DFT results

When PbCa3O4 [Pm-3m] is calculated with DFT (PBEsol), the elastic modulus C$_{44}$ is 57.31 GPa, the Poisson's ratio (Hill) is 0.261, the isotropic aggregate V$_P$ is 5.926 km/s, the polycrystalline shear wave velocity is 3.372 km/s and the θ$_D$ from elastic constants is 455.6 K.
When orthorhombic lithium nitridoferrate(II) [Immm] is calculated with DFT (PBEsol), the E$_{form}$ is -0.3 eV atom⁻¹.
We ran LAK on HfMo3Se2Te6 [P3m1] (remark: doubtful: it includes the strain energy of another functional's geometry) and found that its E$_{form}$ is -0.4 eV atom⁻¹.
When La2S2HF [Ama2] is calculated with DFT (r2SCAN), the electron effective mass m* is 0.48 m_e.
When orthorhombic Ni$_4$CoPd [Pmmm] is calculated with GAM, the mean atomic volume is 12 Å³ per atom.
When RbSbF4 [C2] (on the lattice of CsSbF4) is calculated with DSH, the theoretical E$_g$ (direct) is 8.387 eV.
We ran hybrid DFT (HSE06) on monoclinic ZnNaCsS$_2$ [C2/c] (uniaxial [100] strain of +3%) and found that its theoretical band-gap energy is 3.5 eV.
We ran DFT (LDA) on MgAl2GeO6 [R-3] and found that its mean atomic volume is 10 Å³ per atom.
When Pt5SnP [P4/mmm] is calculated with WC (remark: doubtful: it includes the strain energy of another functional's geometry), the E$_{form}$ is -0.4 eV atom⁻¹.
When monoclinic Hg$_3$S$_2$Te [Cc] (Cc configuration) is calculated with DFT (r2SCAN), the energy relative to the Imm2 ordering is -2.156 meV per atom.
When tetragonal AuBGeS$_4$ [I$\bar{4}$] is calculated with WC (remark: doubtful), the electron effective mass m* is 0.27 m_e.
We ran MACE-MPA-0 (machine-learned potential) on trigonal CuAl$_2$Ti$_3$ [P$\bar{3}$m1] and found that its mean atomic volume is 16 Å³ per atom.
When monoclinic indium niobate (uniaxial [010] strain of +1%) is calculated with DFT (r2SCAN) (remark: doubtful), the directionally averaged hole effective mass (harmonic mean) is 2.011 m_e.
We ran hybrid DFT (HSE06) on trigonal W$_3$NbSe$_5$Te$_3$ [P3m1] and found that its theoretical band-gap energy is 0.0 eV.
When BaSrCrNbO6 [F-43m] (spins alternating (001) planes) is calculated with PBEsol+SOC, the magnetization M is 0.0 μB/atom.
We ran SCAN on hexagonal GaNiO$_3$ [P6$_3$/mmc] and found that its magnetization M is 0.2 μB/atom.